Calculated properties

With PET-OMat-S (machine-learned potential), we obtain for Ge2BiSbSe5 in Cm an energy of mixing ΔE_mix (reference states: Ge2Sb2Se5 and Ge2Bi2Se5, both in space group Cm) of 0.836 meV/atom. With HSE, we obtain for Ge4Bi3SbSe10 in Pm (remark: doubtful: it includes the strain energy of another functional's geometry) an energy of mixing ΔE_mix (reference states: Ge2Sb2Se5 and Ge2Bi2Se5, both in space group Cm) of 1.981 meV/atom.